Computed values

According to HSE06 on r2SCAN+rVV10 geometries, a free-standing (100) film of 6 cation layers cut from polar orthorhombic (Pca21) HfO2 (polar axis c, with 1 HCl taken up on each face per 25 Å² cell) (remark: not checked against measurements; sensitive to the arrangement of H) has an absolute vacuum-level difference between the two surfaces of 0.00 eV and an ionization potential change ΔI compared with the bare slab (bulk valence band top to vacuum level, both faces averaged) of 0.46 eV.
According to r2SCAN+rVV10, a freestanding ZrO₂ membrane with (1̄01) faces and 8 cation layers, derived from the monoclinic P21/c polymorph (after adsorption of 3 H₂O per 35 Å² on each of the two surfaces) (remark: not checked against measurements; sensitive to the arrangement of H) has an absolute vacuum-level difference between the two surfaces of 0.00 eV and an ionization potential change ΔI compared with the bare slab (bulk valence band top to vacuum level, both faces averaged) of -0.27 eV.
According to r2SCAN on r2SCAN+rVV10 geometries, a free-standing (011) film of 8 cation layers cut from monoclinic (P21/c) Hf0.5Zr0.5O2 (Hf and Zr in alternate planes, with 5 H2O taken up on each face per 38 Å² cell) (remark: not checked against measurements; some molecules are loosely bound and turn easily; sensitive to the arrangement of H) has an absolute vacuum-level difference between the two surfaces of 0.01 eV.
According to PBEsol on r2SCAN+rVV10 geometries, a free-standing (001) film of 6 cation layers cut from brookite (Pbca) TiO2 (indexed on a 9.2 × 5.4 × 5.1 Å cell, with 2 × (O replaced by NH) on each face per 50 Å² cell) (remark: not checked against measurements; sensitive to the arrangement of H) has an absolute vacuum-level difference between the two surfaces of 0.01 eV.